Task: estimate the r²SCAN result for the (100) surface of NaLiZnO2 (space group C2/m) (slab thickness = 5.3 Å).
Answer: ionization potential 3.97 eV

Task: estimate the r²SCAN result for the (100) surface of Cs2MnF2Cl4 (space group I4/mmm) (slab thickness = 6.9 Å).
Answer: ionization potential 6.92 eV

Q: What does HSEsol give for a neutral Te vacancy (site 2 of 4) in a sheet of WMo3Se4Te4 (72-atom cell) (remark: doubtful)?
A: The ionization potential is 5.93 eV.

Q: What does BLYP give for the (110) surface of zircon-type YCrO4 (slab thickness = 5.0 Å)?
A: The ionization potential is 4.65 eV.